W(NtBu)2(NMe2)2 adsorbed on chlorinated monoclinic HfO2(-111), with 2.3 terminal Cl and 6.9 bridging Cl per nm², associative (non-dissociative) adsorption at 0.57 nm⁻² by HSE06-D3//r2SCAN+rVV10 (remark: not checked against measurements) -> ΔE_ads (negative means binding) -1.05 eV
imidazole adsorbed on α-cristobalite SiO2(101) with 4.9 single silanols per nm², associative (non-dissociative) adsorption at 0.61 nm⁻² by rev-vdW-DF2//r2SCAN+rVV10 (remark: the same calculation in r2SCAN+rVV10 missed its lab check) -> ΔE_ads (negative means binding) -1.05 eV
CHCCCH on the (101̄5) surface of ruthenium by r2SCAN+rVV10//rev-vdW-DF2 (remark: the same calculation in rev-vdW-DF2 missed its lab check) -> binding energy to the surface (negative if bound) -5.39 eV, ΔEf [CH₄(g)/H₂(g) reference] 4.34 eV
TiCl4 adsorbed on bare GaN(10-10), coverage 1.01 per nm², intact by RPA+rSE@PBEsol//r2SCAN+rVV10 (remark: not checked against measurements; partly dissociated, with a bond stretched by over 18%) -> ΔE_ads (negative means binding) -3.70 eV
SiH(NMe2)3 adsorbed on hydroxylated α-Al2O3(0001), with 15.3 bridging OH per nm², associative (non-dissociative) adsorption at 0.73 nm⁻² by r2SCAN+rVV10 (remark: not checked against measurements) -> ΔE_ads (negative means binding) -0.87 eV
HfCl₄/AlN(0001) with NH₂ and NH₃ on the top-layer Al atoms in a 3:1 ratio, associative (non-dissociative) adsorption at 1.00 nm⁻² by RPA+rSE@PBEsol//r2SCAN+rVV10 (remark: not checked against measurements; the slab has an unscreened polarization field) -> ΔE_ads (negative means binding) -1.69 eV
TiCl4 adsorbed on Ge(100)-(2×1), with one H on each dimer atom, coverage 0.78 per nm², intact by ωB97M-V//r2SCAN+rVV10 (remark: not checked against measurements) -> ΔE_ads (negative means binding) -0.53 eV
MeCp-precovered Ir(111) (1.2 ligands/nm²) with adsorbed O₃, supercell area of 1.61 nm² by rev-vdW-DF2 (remark: this method missed its lab check on clean surfaces; an adsorbed state may be short-lived; it may split as it lands) -> binding energy to the surface (negative if bound) -2.88 eV